Simulation summary

| compound | space group | system | experiment | theory | remark | result |
|---|---|---|---|---|---|---|
| monoclinic NaOH | - | - | - | HSE06@PBE | - | calculated smallest valence-to-conduction band gap at the same k-point 4.796 eV |
| InGaSb2 | P3m1 | - | - | PET-OMAD-S (machine-learned potential) | - | bulk modulus B 44 GPa |
| Mg2Sn2As3 | R3m, no. 160 | (11-20)-oriented surface, 8.1 Å film | - | r²SCAN | - | electron affinity 4.08 eV |
| ordered InP0.2As0.8 | Cm, no. 8 | neutral vacancy on the arsenic sublattice (site 1 of 4), 30-atom cell | - | HSE06 | - | calculated largest E_g near the Fermi energy 0.319 eV; calculated E_gap (HOMO-LUMO) 0.000 eV; total magnetization of the cell 1 μ_B; largest single-site spin moment (m_max) 0.115 μ_B |
| Ba3NBi | P63/mmc | - | - | PBE | - | V/N 34.9 Å³/atom |
| GeSi4C4Sn | P3m1 | neutral Si vacancy (site 3 of 4), 30-atom cell, from the pure elements | - | LDA | doubtful: it includes the strain energy of another functional's geometry | formation energy 4.23 eV |
| WIrO6 | P4/mmm | neutral W vacancy, 32-atom cell, from the pure elements | - | PBE | - | formation energy 14.30 eV |
| cubic GaAs | - | (110)-oriented surface, 4.1 Å film | surface energy 0.76 J/m² (single crystal, (110) face, double cantilever beam) | MS2 | doubtful: it includes the strain energy of another functional's geometry | surface energy σ 0.57 J m-2 |
| CdMnSSe | R3m, no. 160 | (11-20)-oriented surface, 3.8 Å film | - | LDA | not the ground state | magnetization M 1.25 μB/atom |
| InGaO3 | R3c | - | - | PBEsol | - | ε(0) 14.9 |
| FeB-type YPt | - | (100)-oriented surface, 10.4 Å film | - | PET-OMat-S (machine-learned potential) | - | surface energy σ 1.11 J m-2 |
| lonsdaleite (C) | - | (0001)-oriented surface, 18.7 Å film, hydrogen-capped | - | PBEsol | - | electron affinity 0.78 eV |
| wurtzite CdO | - | - | CdO (monteponite, Fm-3m): formation enthalpy -61.7 kcal/mol (298 K) | r²SCAN | - | formation energy -1.18 eV atom⁻¹ |
| InGa2Al3N6 | Cm | neutral N vacancy (next to 3 Al and 1 Ga), 36-atom cell | - | PBE | - | mean outward NN displacement Δr around the defect 0.026 Å; max. displacement of host atoms 0.095 Å |
| HfS2 | - | neutral vacancy on the hafnium sublattice in a sheet, 36-atom cell | - | PBEsol | doubtful: the moment doesn't fit the electron count, so bands are partly filled on this k-mesh | calculated largest E_g near the Fermi energy 1.142 eV; calculated E_gap (HOMO-LUMO) 0.000 eV |
| beta-Ga2Se3 | Cc, no. 9 | (010)-oriented surface, 17.5 Å film | - | PET-OMAD-S (machine-learned potential) | - | surface energy σ 0.37 J m-2 |